DFT results

Formula, Case, Method, Remark, Standard deviation over sites of the formation energy (charge -1) [eV]
interstitial F in amorphous InGaZnO4 of low density (5.24 g/cm³), "Fermi level at the conduction band minimum, against ½F2", DFT-HSE06, a learned potential made the glass; not checked against measurements, 0.26